We ran r²SCAN+D3(BJ) on AgInOSe (space group Pmm2) and found that its calculated band gap is 0.0 eV. We ran SevenNet-l3i5 (machine-learned potential) on Ge2ZrSnO6 (space group Amm2) and found that its formation energy is -1.7 eV/atom. We ran GGA-PBE on LaCr2BO6 (space group R32) (shear strain of +1.5% between the [1-100] and [0001] directions) and found that its mean distance to the nearest neighbour is 1.745 Å, its shortest distance from B to its first shell of neighbours is 1.444 Å and its longest distance from B to its first shell of neighbours is 1.447 Å. When EuPbTe2 (space group R-3m) is calculated with SevenNet-0 (machine-learned potential), the shear modulus (Hill average) is 19.82 GPa, the Young's modulus (Hill average) is 49.48 GPa, the elastic constant C11 is 58.51 GPa, the elastic constant C12 is 16.31 GPa, the elastic constant C13 is 23.66 GPa and the elastic constant C33 is 50.66 GPa. We ran MACE-MPA-0 (machine-learned potential) on ScIn2GaO6 (space group R3) (biaxial ε_∥ = -1.2%, (0001) plane) and found that its volume is 12 Å³/atom. We ran revPBE on Mo3Cr3Si2 (space group R32) and found that its density of states within about 0.2 eV of the Fermi level is 0.637 states/eV per atom. When BaSrHf2O6 (space group P4/mmm) is calculated with GW (G0W0 from PBE), the calculated smallest direct gap is 5.474 eV. We ran PET-OMat-S (machine-learned potential) on stishovite (SiO2) (space group P42/mnm) (+3% uniaxial strain along [100]) and found that its energy relative to the unstrained cell is 7.312 meV/atom and its uniaxial stress, positive in tension is 9.806 GPa. We ran GGA-PBE on K6ZnS4 (space group P6_3mc) and found that its volume is 30 Å³/atom. When NaCaP (space group P-62m) is calculated with GGA-PBEsol, the volume is 22 Å³/atom. When MgSn5O6 (space group P4mm) (-0.8% biaxial strain in the (001) plane) is calculated with SevenNet-0+D3(BJ) (machine-learned potential), the volume is 17 Å³/atom. When MgCo2 (space group P6_3/mmc) (spin-restricted) is calculated with rSCAN, the calculated band gap is 0.0 eV.